compound; system; theory; q_Bader of the reacting Sb atom at the TS [e]; q_Bader of the reacting Ga atom at the TS [e]; q_Bader of the reacting Bi atom at the TS [e]; q_Bader of the reacting C atom at the TS [e]
clean GaSb(110); "reaction Bi(CH3)3(g) → Bi(CH3)2* + CH3* (dissociative adsorption; Bi(CH3)2 goes to the Sb atom and CH3 to the Ga atom) at two bonded surface atoms (bare Ga and bare Sb), 1.58 nm² cell"; r²SCAN+rVV10; -0.42; 0.51; 1.09; -0.44